Computed values

non-crystalline InGaZnO4, O atom (bonded to 3 Ga; 2.68 Å from the defect) at an O vacancy holding one H (charge -1; as H on metal; the missing O was bonded to 1 In, 2 Ga and 1 Zn; nearest metals Zn at 1.8 Å, Ga at 2.2 Å, Ga at 2.4 Å, In at 2.5 Å and Ga at 2.9 Å) by LAK on r2SCAN geometries (remark: such values missed their lab check; a learned potential made the glass; it may ionize in a larger cell; metals trap two of the electrons, and in HSE06 such forms are almost never as stable as charge +1; includes a lasting rearrangement of the glass) => ¹⁷O quadrupolar coupling constant C_Q 5.41 MHz